Computed values

| Formula | Case | Method | Remark | Number of contacts per unit area between film O and electrode Ir atoms [per nm²] | Closest O(film)···Ir(electrode) contact [Å] | Mean contact distance d(O_film–Ir_electrode) [Å] | Number of contacts per unit area between film Hf and electrode O atoms [per nm²] | Closest Hf(film)···O(electrode) contact [Å] | Mean contact distance d(Hf_film–O_electrode) [Å] |
|---|---|---|---|---|---|---|---|---|---|
| shorted capacitor of tetragonal (P42/nmc) HfO2 (100) between O-ended IrO2(100) electrodes | 8 cation planes thick, clamped to the polar phase's lattice, pseudocubic indices, fourfold axis in the plane along the polar phase's long axis, rutile IrO2 strained to fit the film, abrupt single-domain model, at the narrower of its two interfaces | r2SCAN+rVV10 | not checked against measurements; the electrode is strained by up to 5.1%; the film didn't stay uniform, so its phase and any polarization are only the starting ones; an electrode reconstructed; the film reconstructed here | 8.9 | 1.95 | 2.01 | 10.2 | 2.02 | 2.15 |